Computed values

With HSE06, we obtain for Be on Al's site in α-Al2O3 (space group R-3c) (charge 0, spin 1/2, about C1 symmetry, nucleus: O with 3 Al at 1.79 to 1.86 Å, 2.7 Å from the atom with the most spin) a smallest-magnitude principal value of the ¹⁷O hyperfine tensor of 0.74 MHz, an oxygen-17 hyperfine interaction tensor eigenvalue with the middle absolute value of 0.81 MHz, an oxygen-17 hyperfine interaction tensor eigenvalue farthest from zero of -13.0 MHz and a core contribution to the ¹⁷O Fermi contact term of 3.52 MHz.